{"compound": "CoPt3", "space_group": "P4/mmm", "system": "(110) surface, 7.7 Å film", "method": "r²SCAN", "remark": "doubtful", "magnetic moment [μB/atom]": 0.7}
{"compound": "ordered GaP0.5As0.5", "space_group": "Pca21", "method": "HSE", "lattice constant a [Å]": 6.824, "lattice constant b [Å]": 6.830, "lattice constant c [Å]": 6.820, "density [g/cm³]": 5.126, "mean distance to the nearest neighbour [Å]": 2.370, "shortest distance between two atoms [Å]": 2.333}
{"compound": "In2Al2As3Sb", "space_group": "Amm2", "system": "Zn substituting for Al, 25% Zn", "method": "HSE", "theoretical widest gap near the Fermi level [eV]": 0.360, "theoretical gap between filled and empty levels [eV]": 0.000}
{"compound": "Au2SnSb", "space_group": "R3m", "method": "MACE-MPA-0 (machine-learned potential)", "lowest optical phonon at the zone centre (negative if imaginary) [cm⁻¹]": 50.87}